Crystal, Case, Functional, Remark, Result
"Zn:Hf0.5Zr0.5O2 in the antipolar Pbca phase, 6.25 cation% Zn, with compensating V_O on 3.12% of O sites", "fully relaxed Hf15Zr15Zn2O62 supercell, one special quasi-random structure", r²SCAN+rVV10, not checked against measurements, energy relative to the polar Pca21 phase -10.3 meV per formula unit
am-InGaZnO4, "O atom (bonded to 1 In, 1 Ga and 1 Zn; 3.84 Å from the defect) at interstitial H (charge -1; as H on metal; nearest metals In at 1.8 Å, Zn at 2.0 Å, In at 2.2 Å, In at 2.7 Å and Zn at 2.8 Å)", HSE06 on r²SCAN geometries, such values missed their lab check; a learned potential made the glass; usually not the lowest form at this charge, quadrupole coupling C_Q of ¹⁷O 5.21 MHz